First-principles data

crystal & space group & method & result \\
\hline
LuWN$_3$ & R3c & DFT (LDA) & CBM effective mass 0.53 m0 \\
Au$_2$Pt & Immm & MACE-MPA-0 (machine-learned potential) & wavenumber of the lowest-lying optical phonon at the Brillouin zone centre (negative if imaginary) 71.66 cm⁻¹ \\